{"formula": "α-quartz SiO₂(0001) with a geminal silanol density of 9.7 nm⁻²", "case": "etch step (*O)2SiCl2 + HCl(g) → (*O)SiCl3 + *OH (HCl breaking the Si-O back bond), 1.44 nm² cell", "xc": "HSE06-D3(BJ)//r2SCAN+rVV10 with a CCSD(T) cluster correction", "remark": "r2SCAN+rVV10 missed its lab check on barriers", "activation barrier (from the adsorbed state) [eV]": 1.89, "transition-state energy (relative to the separated reactants) [eV]": 1.64, "reverse barrier [eV]": 0.61, "overall barrier (largest rise from any state to a later one) [eV]": 1.89}
{"formula": "clean Ge(111)-(2×2) with adatoms", "case": "reaction Si3H8(g) → Si3H7* + H* (dissociative adsorption; Si3H7 goes to the Ge rest atom and H to the Ge adatom) at an adatom and the nearest rest atom (bare Ge and bare Ge), 1.66 nm² cell", "xc": "rev-vdW-DF2//r2SCAN+rVV10", "remark": "r2SCAN+rVV10 missed its lab check on barriers", "activation barrier (from the adsorbed state) [eV]": 0.70, "transition-state energy (relative to the separated reactants) [eV]": 0.24, "reverse barrier [eV]": 1.12, "overall barrier (largest rise from any state to a later one) [eV]": 0.70}
{"formula": "β-Si₃N₄(101̄0) with surface group densities of 4.5 nm⁻² for NH₂ and 4.5 nm⁻² for NH", "case": "etch step (*N)3SiF + HCl(g) → (*N)2SiClF + *NH (HCl breaking the Si-N back bond), 1.32 nm² cell", "xc": "rev-vdW-DF2//r2SCAN+rVV10", "remark": "r2SCAN+rVV10 missed its lab check on barriers; a higher saddle may lie on the way; a proton is already shared or passed in the adsorbed state", "activation barrier (from the adsorbed state) [eV]": 2.07}
{"formula": "clean Si(111)-2×2 with adatoms", "case": "reaction SiCl4(g) → SiCl3* + Cl* (dissociative adsorption; SiCl3 goes to the Si rest atom and Cl to the Si adatom) at an adatom and the nearest rest atom (bare Si and bare Si), 1.54 nm² cell", "xc": "RPBE//r2SCAN+rVV10", "remark": "r2SCAN+rVV10 missed its lab check on barriers; the saddle may be that of another motion", "activation barrier (from the adsorbed state) [eV]": 0.58, "transition-state energy (relative to the separated reactants) [eV]": 0.82, "reverse barrier [eV]": 2.20, "overall barrier (largest rise from any state to a later one) [eV]": 0.82}
{"formula": "(2×1) Si₀.₅Ge₀.₅(100) with one hydrogen atom chemisorbed on each atom of the surface dimers", "case": "etch step (*Ge)(*Si)SiF2 + HF(g) + H2O(g) → (*Ge)SiF3 + *SiH + H2O(g) (HF breaking the Si-Si back bond, with H2O as the proton's relay; once the site has reacted with 1 HF), at the Si that starts bonded to F at 1.60, F at 1.61, Si at 2.35 and Ge at 2.39 Å, whose 2.35 Å bond breaks, 1.22 nm² cell", "xc": "HSE06-D3(BJ)//r2SCAN+rVV10 with a ωB97M-V cluster correction", "remark": "r2SCAN+rVV10 missed its lab check on barriers; a lower path may exist; one random arrangement of the alloy", "activation barrier (from the adsorbed state) [eV]": 1.40, "transition-state energy (relative to the separated reactants) [eV]": 0.68, "reverse barrier (from the adsorbed products) [eV]": 2.11}